{"formula": "Cu4Sb4SeS3Te4", "sg": "Pm", "xc": "PBEsol+D3(BJ)", "remark": "doubtful: it includes the strain energy of another functional's geometry", "energy of mixing ΔE_mix (reference states: CuSbSeTe and CuSbSTe, both in space group R-3m) [meV atom⁻¹]": 0.671}